Simulation summary

Within GFN1-xTB (tight binding), titanium dioxide(B) (biaxially strained by -1.2% in the (010) plane) (remark: doubtful) is found to have a hole effective mass m_h* harmonically averaged over directions of 4.290 m_e. Measurements on unstrained TiO2 (anatase, I41/amd) find a hole mass of 0.8 m_e.

BaSrZrPbO6 (F-43m) was studied in PBEsol (remark: doubtful), where its hole effective mass m_h* harmonically averaged over directions equals 1.229 m_e.

Within PBEsol, Sn3Ge2SiN8 (C2/m, #12) (remark: doubtful) is found to have a hole effective mass m_h* harmonically averaged over directions of 0.935 m_e.

Within r²SCAN, CdZn2Se3 (P3m1) is found to have a hole effective mass m_h* harmonically averaged over directions of 0.366 m_e.

Within PBEsol, In2GaAlO6 (Cm, #8) (uniaxial strain ε = -2% along [010]) is found to have a hole effective mass m_h* harmonically averaged over directions of 2.801 m_e, an E_strained − E_unstrained of 3.620 meV per atom and a uniaxial stress (+ tensile, − compressive) of -4.800 GPa.

TaNbSe5 (Pmm2, #25) was studied in rSCAN, where its hole effective mass m_h* harmonically averaged over directions equals 0.852 m_e.

LuAgSSe (I41md) was studied in PBE, where its hole effective mass m_h* harmonically averaged over directions equals 0.542 m_e.

Within PBE, YScInN3 (I4mm, #107) is found to have a hole effective mass m_h* harmonically averaged over directions of 0.380 m_e.

Within PBEsol, 14H-silicon carbide (biaxially strained by +1.5% in the (10-10) plane) is found to have a hole effective mass m_h* harmonically averaged over directions of 0.707 m_e, an E_strained − E_unstrained of 7.063 meV per atom and a mean in-plane stress σ_∥ (positive = tensile) of 7.810 GPa. In experiments on unstrained SiC (6H, P63mc), the hole mass is 1 m_e.

sodium lanthanum sulfide (R-3m, #166) was studied in revPBE, where its hole effective mass m_h* harmonically averaged over directions equals 1.532 m_e.

Within LDA, gallium(II) sulfide (R-3m, #166) ((0001) biaxial strain, ε_∥ = +2.4%, ε_⊥ = 0) is found to have a hole effective mass m_h* harmonically averaged over directions of 0.330 m_e, an E_strained − E_unstrained of 10.57 meV per atom and a mean in-plane stress σ_∥ (positive = tensile) of 3.240 GPa.

Cd3Zn3STe5 (Cm, #8) (biaxially strained by -1% in the (001) plane) was studied in GLLB-SC, where its hole effective mass m_h* harmonically averaged over directions equals 0.257 m_e.

WSeTe (P-6m2, #187) was studied in GLLB-SC, where its hole effective mass m_h* harmonically averaged over directions equals 0.581 m_e.

ordered Ga1.5Al0.5O3 (R3, #146) (biaxially strained by +0.8% in the (0001) plane) was studied in PBEsol, where its hole effective mass m_h* harmonically averaged over directions equals 1.574 m_e, its E_strained − E_unstrained equals 1.778 meV per atom and its mean in-plane stress σ_∥ (positive = tensile) equals 3.780 GPa.

Sc4YN5 (Immm) was studied in r2SCAN+rVV10, where its hole effective mass m_h* harmonically averaged over directions equals 0.358 m_e.

Within r²SCAN, Al6Sb5As (Pm, #6) (uniaxial strain ε = -3% along [100]) is found to have a hole effective mass m_h* harmonically averaged over directions of 0.212 m_e.

Within LDA, Sc2LuAlO6 (P-6m2, #187) (pressurized to 16 GPa) is found to have a hole effective mass m_h* harmonically averaged over directions of 1.489 m_e.

Within AM05, ordered AlP0.25As0.75 (Pmm2, #25) (remark: doubtful) is found to have a hole effective mass m_h* harmonically averaged over directions of 0.281 m_e.

Sn2SiS4 (P2_1/c, #14) (uniaxial ε_[010] = +4.5%, ε_⊥ = 0) was studied in LDA, where its hole effective mass m_h* harmonically averaged over directions equals 1.969 m_e.

rutile tin dioxide (P4_2/mnm, #136) was studied in LDA, where its hole effective mass m_h* harmonically averaged over directions equals 1.375 m_e.

scandium aluminate (R3c, #161) was studied in PBEsol, where its hole effective mass m_h* harmonically averaged over directions equals 1.085 m_e.

Cd3ZnTe4 (P3m1) was studied in LDA, where its hole effective mass m_h* harmonically averaged over directions equals 0.154 m_e.

BaFCl (P4/nmm) (-0.5% biaxial strain in the (100) plane) was studied in GLLB-SC, where its hole effective mass m_h* harmonically averaged over directions equals 1.855 m_e.

Within r2SCAN+D4, a sheet of Sb2Se2Te is found to have a hole effective mass m_h* harmonically averaged over directions of 0.668 m_e.

Hf2ZrTiS8 (P2/m, #10) (shear strain of +2.25% between the [010] and [001] directions) was studied in PBE+D3(BJ), where its hole effective mass m_h* harmonically averaged over directions equals 0.545 m_e, its E_strained − E_unstrained equals 0.424 meV per atom and its τ equals 0.320 GPa.

InGa5Al2N8 (I-4m2, #119) (biaxially strained by -0.5% in the (001) plane) was studied in PBEsol, where its hole effective mass m_h* harmonically averaged over directions equals 0.458 m_e, its E_strained − E_unstrained equals 0.478 meV per atom and its mean in-plane stress σ_∥ (positive = tensile) equals -1.227 GPa.

Within WC, Sr3P4 (Fdd2, #43) is found to have a hole effective mass m_h* harmonically averaged over directions of 1.145 m_e.

MgZn2O3 (R3) was studied in revTPSS, where its hole effective mass m_h* harmonically averaged over directions equals 0.668 m_e.

Mg2SnGeN4 (Pc) (+1% uniaxial strain along [001]) was studied in PBE, where its hole effective mass m_h* harmonically averaged over directions equals 0.520 m_e.

Within PBEsol, CuInC2O6 (R-3, #148) (remark: doubtful) is found to have a hole effective mass m_h* harmonically averaged over directions of 4.587 m_e.

Within PBE+rVV10L, GaAlB2N4 (Pmm2, #25) (remark: doubtful) is found to have a hole effective mass m_h* harmonically averaged over directions of 0.685 m_e.

Within PBE, Cs3Bi7Se12 (Cm) (-1% uniaxial strain along [100]) is found to have a hole effective mass m_h* harmonically averaged over directions of 0.305 m_e.